A (111)-oriented surface of tantalum nickel carbide Ta4Ni2C (#227) was studied in RPBE, where its nitrogen adsorption energy calculated with the RPBE functional equals -2.30 eV.

Within DFT-r2SCAN, the barium cobalt oxide Ba3CoO5 (#140) is found to have a D_calc of 5.93 g cm⁻³, a decomposition energy ΔEd (compound minus competing phases) of -12 meV atom⁻¹ and a crystal binding energy relative to isolated atoms of 5.19 eV per atom.

Within r2SCAN+rVV10, the barium terbium silver sulfide BaTbAgS3 (#12) is found to have a mean atomic volume of 24.5 Å^3/atom.

intermetallic PrHgSn2 (#123) was studied in r2SCAN+rVV10, where its K0 equals 66 GPa.

K2MgTe2 (Ibam) was studied in r2SCAN+rVV10, where its EST(h⁺) equals 0.15 eV and its depth of the hole polaron level equals 0.63 eV.

orthorhombic LuFeO3 (#62) was studied in DFT-r2SCAN, where its net spin moment equals 0.00 μB per atom. Measurements on it find a saturation moment per atom of 0.0108 μB (orthoferrite, in a saturating field, weak ferromagnetic moment of canted antiferromagnet).

the vanadium telluride V3Te2 (#139) was studied in DFT-r2SCAN (remark: the magnetic order is undecided), where its net spin moment equals 0.32 μB per atom.

Within HSE06+D3, the mercury tin sulfide Hg2Sn3S8 (#12) is found to have a heat of formation of -0.41 eV per atom.

Within r2SCAN+rVV10, ordered KBr0.5Cl0.5 (#166) is found to have a D_calc of 2.47 g cm⁻³, a decomposition energy ΔEd (compound minus competing phases) of 3 meV atom⁻¹ and a crystal binding energy relative to isolated atoms of 3.29 eV per atom.

RuTaO4 (I41md) was studied in DFT-r2SCAN, where its D_calc equals 8.54 g cm⁻³, its decomposition energy ΔEd (compound minus competing phases) equals 33 meV atom⁻¹, its crystal binding energy relative to isolated atoms equals 6.49 eV per atom and its DOS at the Fermi level equals 0.08 per eV per atom.

pyrochlore samarium stannate (start: r²SCAN) was studied in G0W0@r2SCAN (remark: 4f levels left out), where its minimum direct gap from r²SCAN-based G₀W₀ equals 5.07 eV and its difference between the direct and fundamental band gaps (G0W0 from r2SCAN) equals 0.00 eV.

Th3AsN3 (R-3) was studied in DFT-HSE06, where its valence-band Nv*K* at the HSE06 level equals 6.0, its minimum effective mass of holes over all directions at the HSE06 level equals 1.10 m_0, its HSE06-calculated hole mass mh along the highest-mass direction equals 3.24 m_0, its HSE06 minimum direct VB1–VB2 splitting near the VBM equals 0.08 eV, its assured hole complexity factor calculated with the HSE06 hybrid functional equals 4.8 and its assured hole DOS mass mdh calculated with the HSE06 hybrid functional equals 4.40 m_0.